Q: What does LAK on r2SCAN geometries give for a Ga atom (bonded to 4 O; 3.74 Å from the defect) at interstitial H (charge +1; as a hydroxyl; nearest metals Zn at 2.3 Å, Ga at 2.6 Å, Ga at 2.6 Å, Zn at 2.6 Å and Zn at 2.7 Å) in amorphous ternary oxide containing gallium and zinc in a mole ratio of 1 to 1 (remark: such values missed their lab check; a learned potential made the glass)?
A: The quadrupole interaction constant C_Q of the ⁷¹Ga nucleus is 14.7 MHz.

Task: estimate the DD-PBE0 on HSE06 geometries result for the vacancy-Ga pair (VO–GaAl) in theta-Al2O3 (charge +1, spin 1/2, on the Al site with 4 O at a mean 1.77 Å and the O site with 3 Al at a mean 1.83 Å, about Cs symmetry, nucleus: O with 3 Al at 1.75 to 1.89 Å, 3.12 Å from the atom with the most spin, mean of 2 alike) (remark: this charge is never the stable one).
Answer: isotropic ¹⁷O hyperfine constant A_iso -9.64 MHz, electron–nuclear dipolar coupling constant T for ¹⁷O (A∥ = A_iso + 2T) -2.58 MHz, quadrupolar coupling constant χ of oxygen-17 2.73 MHz and spin density integrated over the atom's Voronoi cell 0.024 electrons

Task: estimate the r2SCAN+rVV10 result for wurtzite ZnS alloyed with Cd at 4.17% of the cation sites (stress-free, one quasi-random Zn46Cd2S48 cell, single domain) (remark: not checked against measurements).
Answer: elastic constant C11 127 GPa, elastic constant C12 62 GPa, elastic constant C13 48 GPa, elastic constant C33 152 GPa and elastic constant C44 28 GPa

Task: estimate the HSE06 ΔSCF on r2SCAN+rVV10 geometries result for a surface Hf atom (bonded to 6 O, and to N of the adsorbate; 1.0 Å below the adsorbate-free surface's top heavy atom) beside intact adsorbed N2H4 on bare, unpassivated (001) surface of the monoclinic polymorph of HfO2 (coverage 0.95 per nm²) (remark: its lab check passed, but had no case like this; the surface is metastable, as it has a lower form; less sure for a transition metal in a compound).
Answer: ΔBE(Hf 4f7/2) vs. the substrate peak 0.10 eV

Task: estimate the LDA on r2SCAN+rVV10 geometries result for a substrate-free HfO2 film 6 cation layers thick, cut parallel to the (101) plane of the tetragonal P42/nmc crystal (indexed on a 3.6 × 3.6 × 5.2 Å cell, with 2 H2O taken up on each face, doped with 1 Al for Hf and 1 interstitial H per 45 Å² cell, dopants in the second cation layer at the face with the lower vacuum level before doping) (remark: not checked against measurements; the doped film is only metastable; sensitive to the arrangement of H).
Answer: vacuum-level shift on doping at the face where the level was initially higher minus that at the face where it was initially lower -0.15 eV

Q: What does TASK on r2SCAN geometries give for V-doped 4H-SiC (P6₃mc, 1.56% of Si sites substituted, 7.6×10²⁰ cm⁻³) (periodic array of neutral dopants, site beside 4 C (quasi-cubic), at the undoped r2SCAN lattice, site symmetry m, no spin-orbit coupling) (remark: not checked against measurements; another form is close in energy, and other methods may prefer it; other states lie between the host-like edges)?
A: The calculated doped-minus-undoped band gap difference using the host-like band edges is 0.034 eV.

Task: estimate the HSE06 result for B at an interstitial site (B_{i}) in ordered Ga0.25Al0.75P (P-43m) (an ordered alloy) (remark: a lower state may be missing; this method missed its lab check).
Answer: (3+/+) CTL above the VBM 0.41 eV and (3+/+) CTL below the CBM 1.90 eV

Task: estimate the r²SCAN result for a Zn atom (bonded to 4 O; 3.04 Å from the defect) at interstitial H (charge -1; as a hydroxyl; nearest metals Zn at 2.5 Å, Zn at 2.6 Å, Ga at 2.7 Å, In at 2.9 Å and Zn at 3.0 Å) in amorphous phase of In-Ga-Zn-O with 1:1:2 cation stoichiometry (remark: not checked against measurements; a learned potential made the glass; metals trap two of the electrons, and in HSE06 such forms are almost never as stable as charge +1; includes a lasting rearrangement of the glass; without the cell's charged background, about 0.2 eV higher per unit of positive charge; with the core hole its sign may differ).
Answer: initial-state contribution to the Zn 1s binding energy shift from the average over Zn atoms in the defect-free film -0.15 eV and ΔEB(Zn 1s, initial state) with respect to the same site in the defect-free cell 0.26 eV